Computed values

At the CHGNet 0.3.0 (machine-learned potential) level, FeCoMnNi(110) surface (space group P4mm, tetragonal) (4.1 Å thick layer) shows a surface energy of 1.25 J m-2.
According to r²SCAN+rVV10, TiMoN₂(11-20) surface (space group P-6m2, hexagonal) (5.7 Å thick layer) (remark: doubtful: it includes the strain energy of another functional's geometry) has a surface energy of 3.19 J m-2.
At the r²SCAN+D3(BJ) level, the (101) surface of β-BaZn2As2 (space group I4/mmm) (3.9 Å film) (remark: doubtful: it includes the strain energy of another functional's geometry) shows a surface energy of 0.76 J m-2.
According to PET-OMat-S (machine-learned potential), FeSiO₃(001) surface (space group C2/c, monoclinic) (9.9 Å thick layer) has a surface energy of 1.23 J m-2.